First-principles data

ScIr2Zn (P4/mmm) by r2SCAN meta-GGA -> optical reflectivity R at 450 nm 44 %, optical reflectivity R at 550 nm 52 %, optical reflectivity R at 633 nm 62 %, optical reflectivity R at 650 nm 62 %
CdAl3(BO3)4 (R32) by r2SCAN meta-GGA -> V/N 9.0 Å3/atom
Cu2Te2Se5 (C2/m) by r2SCAN+rVV10 -> Cu 3d contribution to N(EF) in states per eV per Cu atom 0.19, Te 5s contribution to N(EF) in states per eV per Te atom 0.006, Te 5p contribution to N(EF) in states per eV per Te atom 0.13, Se 4p contribution to N(EF) in states per eV per Se atom 0.19
clinopyroxene CaZnGe2O6 by r2SCAN meta-GGA -> C44 58.3 GPa, C55 39.4 GPa, C66 49.1 GPa, C15 20.4 GPa, C25 10.5 GPa, C35 8.4 GPa
Ba3PtIn3Sn2 (P-62m) by r2SCAN meta-GGA -> reflectance dip wavelength 520 nm, reflectivity at the bottom of the spectral dip 49 %
Ba9Ge4O (I4/m) by r2SCAN meta-GGA -> CBM effective mass 0.34 m0
AgAu6Ga (Amm2) by r2SCAN meta-GGA -> mean Bader effective charge QB of Ag 0.22 e, mean Bader effective charge QB of Au -0.14 e, mean Bader effective charge QB of Ga 0.64 e
Cu4InP10 (R3m) by r2SCAN meta-GGA -> compression modulus 68 GPa